| Compound | Space group | Theory | Computed bandgap energy [eV] |
|---|---|---|---|
| In2Zr4N5 | P-3m1, No. 164 | r2SCAN | 0.00 |